Calculated properties

Formula, Symmetry, Theory, Remark, Result
La₈RhGe₅, I4̄, DFT (r2SCAN), the magnetic order is undecided, largest atomic magnetic moment 0.02 Bohr magnetons; magnetisation μ0M 0.02 T; spin polarization ratio at the Fermi energy (absolute value) 1 %
Al(100)–GeS monolayer interface, -, r2SCAN+rVV10 with HSE06 band edges, "this method failed a lab check: a barrier's change between two contacts, against spectra", Ec − EF at the interface 0.880 eV; EF − Ev at the interface 1.52 eV